DFT results

When Cs3RbLi4Si2O8 (P1, No. 1) is calculated with HSE06 hybrid DFT (remark: doubtful: it includes the strain energy of another functional's geometry), the energy relative to the composition-weighted average of Rb2Li2SiO4 and Cs2Li2SiO4 in their P-1 forms is 1.260 meV atom⁻¹.